1. tetragonal Nb3B2 [No. 127], nitrogen in an interstitial position (N_{i}): DFT-PBEsol binding energy of a single interstitial N atom 0.32 eV, V(host + one N atom) − V(host) 7.8 Å^3, net cell magnetic moment change ΔM for one added N atom 0.00 μ_B
2. AlTa2O6 [P42/mnm], interstitial N: DFT-r2SCAN binding energy of a single interstitial N atom -0.64 eV, V(host + one N atom) − V(host) -4.6 Å^3, net cell magnetic moment change ΔM for one added N atom 3 μ_B
3. hexagonal V3SiC2 [No. 194], nitrogen in an interstitial position (N_{i}): DFT-r2SCAN binding energy of a single interstitial N atom 1.01 eV, V(host + one N atom) − V(host) 5.4 Å^3, net cell magnetic moment change ΔM for one added N atom 0.00 μ_B
4. L12 Ni3Ge [Pm-3m], interstitial N: DFT-r2SCAN binding energy of a single interstitial N atom -1.42 eV, V(host + one N atom) − V(host) 9.9 Å^3, net cell magnetic moment change ΔM for one added N atom -1.53 μ_B